Simulation summary

DFT (PBE) predicts that Mg₆Se₅Te (space group P3m1) has a formation energy of -1.18 eV per atom.

PET-OMAD-S (machine-learned potential) predicts that Zr₃HfC₂N₂ (space group Cm) has a formation energy of -1.53 eV per atom.

DFT (r2SCAN) gives HAsSe₃ (space group R-3) (remark: doubtful: it includes the strain energy of another functional's geometry) a formation energy of 0.34 eV per atom.

PET-MAD-S 1.6+D3(BJ) (machine-learned potential) gives HgLiP (space group F-43m) a formation energy of -0.35 eV per atom.

DFT (PBE) gives ReCrCa₃Se₇ (space group I4mm) (remark: doubtful: it includes the strain energy of another functional's geometry) a formation energy of -0.80 eV per atom.

PBE+D3(BJ) predicts that Sb4S3Te3 (space group C2/m) has a formation energy of -0.18 eV per atom.

DFT (r2SCAN) gives HfSiC₂ (space group P3m1) (remark: doubtful: it includes the strain energy of another functional's geometry) a formation energy of -0.24 eV per atom.

PET-OMat-S (machine-learned potential) gives RuWNiAl (space group F-43m) a formation energy of 0.04 eV per atom.

DFT (LDA) gives PbSiC₂ (space group P3m1) a formation energy of 0.81 eV per atom.

PET-OMat-S (machine-learned potential) gives PtFeB₂ (space group Imma) a formation energy of -0.08 eV per atom.

MACE-MPA-0+D3(BJ) (machine-learned potential) predicts that Ca2ScNbO6 (space group Pmm2) has a formation energy of -3.19 eV per atom.

DFT (PBE) gives β-VAg₃O₄ a formation energy of -1.08 eV per atom.

rev-vdW-DF2 gives NiPS₃ (space group C2/m) a formation energy of -0.35 eV per atom.

DFT (PBEsol) gives Al₃Ga₃NP₅ (space group Cm) (remark: doubtful: it includes the strain energy of another functional's geometry) a formation energy of -0.44 eV per atom.

DFT (LDA) gives B1 InN (remark: doubtful: it includes the strain energy of another functional's geometry) a formation energy of -0.01 eV per atom. Experiment gives InN (P63mc) a formation enthalpy of -17 kJ/mol.

DFT (PBEsol) gives HfNbTi2O8 (space group P2) a formation energy of -3.14 eV per atom.

PET-OMAD-S (machine-learned potential) predicts that In2B3N5 (space group Imm2) has a formation energy of -0.35 eV per atom.

PET-OMAD-S (machine-learned potential) predicts that In3AlP3Sb (space group Pmm2) has a formation energy of -0.20 eV per atom.

DFT (r2SCAN) predicts that NbLaSr₂O₆ (space group P4/mmm) (remark: doubtful: it includes the strain energy of another functional's geometry) has a formation energy of -2.92 eV per atom.

DFT (r2SCAN) gives AlMoWNi (space group F-43m) (remark: doubtful: it includes the strain energy of another functional's geometry) a formation energy of 0.06 eV per atom.

DFT (PBE) gives C40 WSi₂ (remark: doubtful: it includes the strain energy of another functional's geometry) a formation energy of -0.26 eV per atom. In the lab, WSi2 (I4/mmm) shows a formation enthalpy of -91.8 kJ/mol.

rVV10 gives Ca₂OsNaO₆ (space group Fm-3m) a formation energy of -2.02 eV per atom.

DFT (PBE) gives GaAl₂Sc₃N₆ (space group R3) a formation energy of -1.27 eV per atom.

PET-MAD-S 1.6 (machine-learned potential) gives ordered PtGe₀.₃₇₅Si₀.₆₂₅ (space group Pm) a formation energy of -0.60 eV per atom.

DFT (LDA) predicts that ScAl2BiO6 (space group R3) (remark: doubtful: it includes the strain energy of another functional's geometry) has a formation energy of -3.02 eV per atom.

PBE+D3(BJ) predicts that Al₄TeSeS₂ (space group P3m1) has a formation energy of -0.65 eV per atom.

BLYP gives IrPtPd2Si4 (space group Pm) a formation energy of -0.48 eV per atom.

DFT (LDA) predicts that ZrSc₂SrO₆ (space group R32) has a formation energy of -3.59 eV per atom.

PW91 predicts that L10 NiFe (space group P4/mmm) has a formation energy of -0.09 eV per atom.

PET-OMat-S (machine-learned potential) predicts that Hg₆Nb (space group Fm-3m) has a formation energy of 0.16 eV per atom.

DFT (LDA) gives TiWC (space group R3m) (remark: doubtful: it includes the strain energy of another functional's geometry) a formation energy of -0.43 eV per atom.

DFT (PBEsol) gives Al₄Rh (space group I4/m) a formation energy of -0.41 eV per atom.